the reaction Al(N(CH3)3)* → Al* + N(CH3)3* on Rh(111) precovered with 9.9 AlCl per nm², 1.01 nm² cell | r²SCAN+rVV10//rev-vdW-DF2 (remark: the same calculation in rev-vdW-DF2 missed its lab check on clean surfaces' barriers; the saddle has no imaginary mode on a rigid slab; the surface itself rearranges; the layer rearranges into a higher form than its reference, and a lower one may exist; the slab's lower magnetic state isn't used; it binds differently on the clean surface) | energy of the transition state less that on the clean surface, both relative to the gas: 1.65 eV
reaction 2 Ni(CH2CHCH2)2(g) + 6 Al(CH3)2Cl(g) → Ni2Al3(s) + 3 Al(CH3)Cl2(g) + 21/2 C2H2(g) + 13 H2(g) | CCSD(T) with measured sublimation enthalpies and rev-vdW-DF2's formation energy of the solid | reaction enthalpy at 298 K: 20.66 eV